Compound & Space group & Theory & Magnetic moment [μ_B/atom] \\
\hline
CrLiS2 & No. 164 & DFT-r2SCAN & 0.00 \\
tolbachite (copper dichloride) & - & r2SCAN+rVV10 & 0.00 \\
O6RuSr3 & No. 148 & DFT-r2SCAN & 0.20 \\
BaNi2V2O8 & R-3 & r2SCAN+U & 0.00 \\
Ba3O6Ti2 & No. 139 & DFT-r2SCAN & 0.00 \\
Y7Pt3 & P63mc & DFT-r2SCAN & 0.25 \\
CaLaMnNbO6 & No. 7 & r2SCAN+U & 0.00 \\
Cr2N & P-31m & DFT-r2SCAN & 0.00 \\
LiSe6Ti3 & No. 164 & r2SCAN+rVV10 & 0.09 \\
FeIn(BO3)2 & R-3 & r2SCAN+U & 0.00 \\
AgCrS4Sn & No. 74 & DFT-r2SCAN & 0.00 \\
BeCrLa3S7 & No. 173 & DFT-r2SCAN & 0.00 \\